First-principles data

Compound, Symmetry, Method, Remark, Result
trigonal Pb7Sn2, P-31m, OFR2, -, cell volume per atom 29 Å³/atom
orthorhombic Cu2AlGaO4, Imm2, PBEsol, doubtful: two programs disagree under PBEsol, hole effective mass mh* harmonically averaged over directions 2.208 m_e